Computed values

LAK on r2SCAN geometries gives a Zn atom (neighbours O at 1.89, 1.93 and 2.01 Å; H at 1.72 Å; nearest metal Ga at 2.90 Å; 1.72 Å from the defect) at interstitial H (charge -1; as H on metal; nearest metals Zn at 1.7 Å, In at 2.2 Å, In at 2.2 Å, Ga at 2.9 Å and In at 3.3 Å) in low-density amorphous InGaZnO₄ (4.75 g/cm³) (remark: such values missed their lab check; a learned potential made the glass; usually not the lowest form at this charge; includes a lasting rearrangement of the glass) a quadrupole coupling C_Q of ⁶⁷Zn of -18.4 MHz and a field-gradient asymmetry η of 0.47.